First-principles data

| formula | symmetry | system | functional | result |
|---|---|---|---|---|
| CdSc2SnO6 | R3 | on the lattice of MgSc2SnO6 | MS-B86bl | directionally averaged hole effective mass (harmonic mean) 1.692 m₀ |
| NaCuPS4 | I-4 | - | DFT-PBEsol | volume 22 Å^3/atom |